When the reaction Sr* + F* + SiH4(g) → SrH* + SiH3F(g) at a top Sr atom (originally bonded to 7 F) on (111) facet of SrF₂ (surface area of 1.29 nm² per cell) is calculated with rev-vdW-DF2//r2SCAN+rVV10 (remark: not checked against measurements), the reaction energy of the ligand's uptake is 1.34 eV.
When the reaction Al(NMe2)* + F* + HNMe2(g) → Al(NMe2)2* + HF(g) at the added Al atom (originally bonded to 5 F) on α-AlF₃ (011̄2) surface with one additional AlF₃ unit on it (surface area of 1.92 nm² per cell) is calculated with RPBE//r2SCAN+rVV10 (remark: not checked against measurements), the reaction energy of the ligand's uptake is 1.47 eV.
We ran RPBE//r2SCAN+rVV10 on the reaction ZrCl2* + F* + SiCl4(g) → ZrCl3* + SiFCl3(g) at a top Zr atom (originally bonded to 6 F) on (100) face of β-ZrF₄ (surface area of 1.54 nm² per cell) (remark: not checked against measurements; a state may be metastable) and found that its reaction energy of the ligand's uptake is 0.33 eV.
When the reaction Ga(CH3)* + F* + CH4(g) → Ga(CH3)2* + HF(g) at a top Ga atom (originally bonded to 3 F and 2 O) on fluorine-passivated β-Ga₂O₃(010) with 11.6 fluorine atoms per nm² (surface area of 1.37 nm² per cell) is calculated with ωB97M-V//r2SCAN+rVV10 (remark: not checked against measurements; a state may be metastable; the surface is metastable, as it has a lower form), the reaction energy of the ligand's uptake is 2.21 eV.
When the reaction La(hfac)2* + Cl* + Hhfac(g) → La(hfac)3* + HCl(g) at a top La atom (originally bonded to 8 Cl) on (101̄0) facet of LaCl₃ (surface area of 1.96 nm² per cell) is calculated with ωB97M-V//r2SCAN+rVV10 (remark: not checked against measurements; a state may be metastable), the reaction energy of the ligand's uptake is 0.18 eV.
We ran HSE06-D3(BJ)//r2SCAN+rVV10 on the reaction Hf* + F* + CH4(g) → Hf(CH3)* + HF(g) at a top Hf atom (originally bonded to 6 F) on a-HfF₄ (surface area of 1.39 nm² per cell) (remark: not checked against measurements; one site of one small amorphous model) and found that its reaction energy of the ligand's uptake is 2.22 eV.
When the reaction Hf(THF)* + THF(g) → Hf(THF)2* at a top Hf atom (originally bonded to 4 O and 3 Cl) on chlorinated monoclinic HfO2(-111), with 9.2 Cl per nm² (1.31 nm² cell) is calculated with HSE06-D3(BJ)//r2SCAN+rVV10 (remark: not checked against measurements; a state may be metastable; crowded by its periodic images; includes the strain of a crowded layer; may include a rearrangement of the surface), the reaction energy of the ligand's uptake is -0.77 eV.
We ran RPBE//r2SCAN+rVV10 on the reaction Al(acnac)* + Hacnac(g) → Al(acnac)2* + H* (on O) (acnac = 4-iminopent-2-en-2-olate) at a top Al atom (originally bonded to 3 O) on bare amorphous Al2O3 (1.11 nm² cell) (remark: not checked against measurements; a state may be metastable; crowded by its periodic images; one patch of a glass that a learned potential made) and found that its reaction energy of the ligand's uptake is -0.87 eV.
When the reaction Hf(hfac)* + F* + Hhfac(g) → Hf(hfac)2* + HF(g) at a top Hf atom (originally bonded to already come out onto the surface, 6.3 Å from its site, and has 6 F) on fluorinated monoclinic HfO2(-111), with 18.3 F per nm² (in a rebuilt form of the surface, 1.31 nm² cell) is calculated with RPBE//r2SCAN+rVV10 (remark: not checked against measurements; crowded by its periodic images; the surface has many rebuilt forms, and lower ones may exist; the surface is metastable, as it has a lower form), the reaction energy of the ligand's uptake is -0.13 eV.
We ran HSE06-D3(BJ)//r2SCAN+rVV10 on the reaction Mg(CF3COO)* + Cl* + CF3COOH(g) → Mg(CF3COO)2* + HCl(g) at a top Mg atom (originally bonded to 5 Cl) on (101̄4) facet of MgCl₂ (surface area of 1.56 nm² per cell) (remark: not checked against measurements) and found that its reaction energy of the ligand's uptake is -0.07 eV.
We ran rev-vdW-DF2//r2SCAN+rVV10 on the reaction AlI* + F* + SiI4(g) → AlI2* + SiFI3(g) at a top Al atom (originally bonded to 4 F and 2 O) on a-AlOF (on a reconstructed surface, cell area 1.39 nm²) (remark: not checked against measurements; a state may be metastable; one site of one small amorphous model) and found that its reaction energy of the ligand's uptake is 0.28 eV.
When the reaction Zr(NMe2)* + F* + HNMe2(g) → Zr(NMe2)2* + HF(g) at the added Zr atom (originally bonded to 6 F) on β-ZrF₄(100) with one additional formula unit of ZrF₄ (surface area of 1.54 nm² per cell) is calculated with HSE06-D3(BJ)//r2SCAN+rVV10 (remark: not checked against measurements; a state may be metastable), the reaction energy of the ligand's uptake is 0.95 eV.
When the reaction Ru(acac)* + Hacac(g) → Ru(acac)2* + 0.5 H2(g) at the added Ru atom (originally bonded to 3 Ru) on Ru(0001) (one adatom) (surface area of 1.57 nm² per cell) is calculated with RPBE//r2SCAN+rVV10 (remark: not checked against measurements; its electronic state is in doubt), the reaction energy of the ligand's uptake is 1.19 eV.
We ran HSE06-D3(BJ)//r2SCAN+rVV10 on the reaction Sc(OCH3)2* + F* + Si(CH3)3(OCH3)(g) → Sc(OCH3)3* + SiF(CH3)3(g) at a top Sc atom (originally bonded to 5 F) on ScF₃(100) at its fivefold site (surface area of 1.62 nm² per cell) (remark: not checked against measurements; a state may be metastable) and found that its reaction energy of the ligand's uptake is 0.41 eV.
We ran rev-vdW-DF2//r2SCAN+rVV10 on the reaction Ge* + HCOOH(g) → Ge(HCOO)* + H* (on O) at a top Ge atom (originally bonded to 5 O) on bare rutile GeO2(110) (1.43 nm² cell) (remark: not checked against measurements; sensitive to the slab's thickness) and found that its reaction energy of the ligand's uptake is -2.10 eV.
When the reaction La* + F* + H2(g) → LaH* + HF(g) at a top La atom (originally bonded to 9 F) on (0001) facet of LaF₃ (surface area of 1.33 nm² per cell) is calculated with rev-vdW-DF2//r2SCAN+rVV10 (remark: not checked against measurements), the reaction energy of the ligand's uptake is 2.15 eV.
When the reaction Ca* + F* + Al(CH3)3(g) → Ca(CH3)* + AlF(CH3)2(g) at a top Ca atom (originally bonded to 7 F) on CaF2(111) (1.52 nm² cell) is calculated with HSE06-D3(BJ)//r2SCAN+rVV10 (remark: not checked against measurements), the reaction energy of the ligand's uptake is 1.02 eV.
We ran r2SCAN+rVV10 on the reaction Ga(acac)* + F* + Hacac(g) → Ga(acac)2* + HF(g) at a top Ga atom (originally bonded to 5 F) on a-GaF₃ (surface area of 1.39 nm² per cell) (remark: not checked against measurements; a state may be metastable; one site of one small amorphous model) and found that its reaction energy of the ligand's uptake is -0.31 eV.
When the reaction Si* + F* + CH3OH(g) → Si(OCH3)* + HF(g) at a top Si atom (originally bonded to 3 O and 1 F) on α-cristobalite SiO2(101) with 4.9 F per nm² (1.63 nm² cell) is calculated with HSE06-D3(BJ)//r2SCAN+rVV10 (remark: not checked against measurements), the reaction energy of the ligand's uptake is 0.22 eV.
We ran HSE06-D3(BJ)//r2SCAN+rVV10 on the reaction Sn(tfac)* + Htfac(g) → Sn(tfac)2* + H* (on O) (tfac = trifluoroacetylacetonate) at a top Sn atom (originally bonded to 5 O) on (110)-oriented rutile SnO₂ with a bare surface (surface area of 1.29 nm² per cell) (remark: not checked against measurements; a state may be metastable; crowded by its periodic images; sensitive to the slab's thickness) and found that its reaction energy of the ligand's uptake is 0.03 eV.
When the reaction La* + CH3OH(g) → La(OCH3)* + H* (on O) at a top La atom (originally bonded to 6 O) on clean hexagonal La₂O₃(0001) surface (surface area of 1.20 nm² per cell) is calculated with ωB97M-V//r2SCAN+rVV10 (remark: not checked against measurements), the reaction energy of the ligand's uptake is -1.02 eV.
When the reaction Ba(acac)* + F* + Sn(acac)2(g) → Ba(acac)2* + SnF(acac)(g) at a top Ba atom (originally bonded to 7 F) on (111) facet of BaF₂ (surface area of 1.48 nm² per cell) is calculated with ωB97M-V//r2SCAN+rVV10 (remark: not checked against measurements), the reaction energy of the ligand's uptake is -0.12 eV.
We ran RPBE//r2SCAN+rVV10 on the reaction In* + F* + Ga(NMe2)3(g) → In(NMe2)* + GaF(NMe2)2(g) at a top In atom (originally bonded to 6 F) on InF3(01-12) (1.17 nm² cell) (remark: not checked against measurements) and found that its reaction energy of the ligand's uptake is -0.10 eV.
We ran ωB97M-V//r2SCAN+rVV10 on the reaction Y* + Hacnac(g) → Y(acnac)* + H* (on O) (acnac = 4-iminopent-2-en-2-olate) at a top Y atom (originally bonded to 5 O) on bare bixbyite-type Y₂O₃(111) (surface area of 1.94 nm² per cell) (remark: not checked against measurements; a state may be metastable) and found that its reaction energy of the ligand's uptake is -2.59 eV.
We ran r2SCAN+rVV10 on the reaction Cu(CH3CN)* + CH3CN(g) → Cu(CH3CN)2* at a top Cu atom (originally bonded to 4 Cl) on CuCl2(001) (1.67 nm² cell) (remark: not checked against measurements; a lower magnetic state may exist; a state may be metastable; another spin state is close in energy; includes a change of distant moments) and found that its reaction energy of the ligand's uptake is -0.68 eV.
When the reaction NiBr* + Cl* + HBr(g) → NiBr2* + HCl(g) at a top Ni atom (originally bonded to 5 Cl) on (101̄4) facet of NiCl₂ (surface area of 1.44 nm² per cell) is calculated with ωB97M-V//r2SCAN+rVV10 (remark: not checked against measurements), the reaction energy of the ligand's uptake is -0.12 eV.
We ran RPBE//r2SCAN+rVV10 on the reaction Li* + F* + SiI4(g) → LiI* + SiFI3(g) at a top Li atom (originally bonded to 5 F) on (100) facet of LiF (surface area of 1.18 nm² per cell) (remark: not checked against measurements) and found that its reaction energy of the ligand's uptake is 0.14 eV.
We ran rev-vdW-DF2//r2SCAN+rVV10 on the reaction Ni* + Hhfac(g) → Ni(hfac)* + H* (on O) at a top Ni atom (originally bonded to 5 O) on bare NiO(100) (1.38 nm² cell) (remark: not checked against measurements) and found that its reaction energy of the ligand's uptake is -1.32 eV.
We ran ωB97M-V//r2SCAN+rVV10 on the reaction Mg* + F* + HNMe2(g) → Mg(NMe2)* + HF(g) at a top Mg atom (originally bonded to 5 F) on (110) facet of MgF₂ (surface area of 1.58 nm² per cell) (remark: not checked against measurements) and found that its reaction energy of the ligand's uptake is 2.42 eV.